Crystal, Space group, System, Functional, Remark, Result
Fe2BC, P-6m2, -, SevenNet-l3i5 (machine-learned potential), -, elastic tensor component C44 221.5 GPa; Poisson's ratio νH in the Hill approximation 0.273; longitudinal sound velocity vl (polycrystalline) 9.258 km/s; isotropic aggregate VS 5.174 km/s; elastic Debye temperature θD 853.0 K
In2VF6 (indium vanadium fluoride), C2/m, without spin polarization, PBEsol, -, a 6.571 angstrom; b lattice parameter 7.429 angstrom; c-axis length 6.516 angstrom; density ρ 4.453 g/cc; mean nearest-neighbour distance 1.990 angstrom
intermetallic BaSrIrMg, R3m, -, MACE-MPA-0 (machine-learned potential), -, atomic volume 36.6 Å³ per atom
Pb4Sn2S3Se3, Cm, -1.5% isotropic strain within the (100) plane, PBEsol, -, strain energy 2.654 meV per atom; mean biaxial stress (tension positive) -1.082 GPa
intermetallic Co3AuNi4, Cm, -, EAM (force field), without LO-TO splitting, highest Γ-point phonon frequency 293 cm^-1
hcp Cu, P63/mmc, -, r2SCAN, -, lowest optical phonon frequency at Γ (imaginary shown as negative) 115.0 cm^-1
Ca2Au2Cu3, C2/m, -2.4% uniaxial strain along [001], BEEF-vdW, -, average DOS within approximately ±0.2 eV of the Fermi level 0.326 states/eV per atom
ErTiSi (erbium titanium silicide), P4/nmm, "+2.4% equibiaxial strain in (110), other strain components zero", PBEsol, "doubtful: the cells may be in different spin or electronic states, so their differences needn't come from the stated change", average DOS within approximately ±0.2 eV of the Fermi level 2.632 states/eV per atom; spin polarisation in the vicinity of the Fermi level -65.08 %; strain energy -1.819 meV per atom
V2NiRu7Si6 (vanadium nickel ruthenium silicide), Fmm2, "-2.25% equibiaxial strain in (001), other strain components zero", OFR2, -, calculated band gap 0.00 eV
NiGa2S4 (nickel gallium sulfide), C2/m, -1.5% isotropic strain within the (001) plane, r²SCAN+D3(BJ), -, max. atomic spin moment ms 1.331 μB
intermetallic Hf3Pt2FeAl3, P-62m, -, HSE06, -, spin polarisation in the vicinity of the Fermi level -42.02 %; max. atomic spin moment ms 2.227 μB
Au4SrAs2 (gold strontium arsenide), R-3m, -, HSE06, -, calculated band gap 0.00 eV
CsCl-type RuGa, -, +0.75% isotropic strain within the (001) plane, r2SCAN, doubtful: the result may have an error that comes from the set-up or the analysis; without LO-TO splitting, highest Γ-point phonon frequency 214 cm^-1
Co2Ge3 (cobalt germanide), C2/c, -, r2SCAN, -, atomic volume 14.6 Å³ per atom
GaAl5P4As2, Cm, -, PBEsol, doubtful, effective mass of electrons 0.23 m_e
Nb2AlN (niobium aluminum nitride), P63/mmc, "+2.4% equibiaxial strain in (10-10), other strain components zero", MACE-MPA-0 (machine-learned potential), -, strain energy 18.56 meV per atom; mean biaxial stress (tension positive) 8.459 GPa
In4P2AsSb, Pmm2, -, r2SCAN, -, formation energy from the elements -0.31 eV atom⁻¹
intermetallic Ti3Zr3VBi2, P-62m, -, r2SCAN, -, average DOS within approximately ±0.2 eV of the Fermi level 0.922 states/eV per atom
Ga3BP4, I-42m, -, PBEsol+D3(BJ), -, calculated smallest valence-to-conduction band gap at the same k-point 1.110 eV
ScRh2PtB, P4/mmm, -, HSE06, -, average DOS within approximately ±0.2 eV of the Fermi level 0.032 states/eV per atom
Hg2Zn3Se3Te2, Cm, -, MACE-MPA-0 (machine-learned potential), without LO-TO splitting, highest Γ-point phonon frequency 191 cm^-1
LuZrSi2 (lutetium zirconium silicide), Amm2, -, r²SCAN+D3(BJ), -, atomic volume 18.3 Å³ per atom
intermetallic RuCoPt2Al6, P3m1, -, HSE06, -, elastic tensor component C33 288.9 GPa; elastic tensor component C44 63.27 GPa; Poisson's ratio νH in the Hill approximation 0.320; longitudinal sound velocity vl (polycrystalline) 5.665 km/s; isotropic aggregate VS 2.917 km/s; elastic Debye temperature θD 394.0 K
Zr3S4Te2, P3m1, -, LDA, doubtful: it includes the strain energy of another functional's geometry, formation energy from the elements -1.41 eV atom⁻¹
intermetallic CrPt12Zn3, P4/mmm, -, PBEsol, -, lowest optical phonon frequency at Γ (imaginary shown as negative) 44.43 cm^-1
Cd7HgS6Se2, P3m1, -, TPSS, -, calculated band gap 0.48 eV
Zn2TaN3 (zinc tantalum nitride), C2/m, -, r2SCAN, -, formation energy from the elements -0.49 eV atom⁻¹
Mo3VSe4Te4, Pm, -, r²SCAN+rVV10, -, atomic volume 23.3 Å³ per atom
intermetallic Cr2Cu5Ni, I4/mmm, keeping the Cr2Co5Ni lattice, r2SCAN, -, average DOS within approximately ±0.2 eV of the Fermi level 0.393 states/eV per atom; spin polarisation in the vicinity of the Fermi level 29.22 %; max. atomic spin moment ms 3.352 μB
intermetallic Co2Pt, Cmcm, uniaxial strain ε = -3.6% along [100], PBEsol, -, average DOS within approximately ±0.2 eV of the Fermi level 0.790 states/eV per atom; spin polarisation in the vicinity of the Fermi level -62.49 %; max. atomic spin moment ms 1.737 μB; μ_orb of the most magnetic element 0.053 μB; strain energy 12.96 meV per atom; applied uniaxial stress (σ > 0 for tension) -9.925 GPa
TaPt2S2Se4, P3m1, -, r²SCAN+rVV10, -, average DOS within approximately ±0.2 eV of the Fermi level 0.260 states/eV per atom
tetragonal CHN, I4mm, pressurized to 2 GPa, HSE06+D3, -, volumetric strain -17.59 %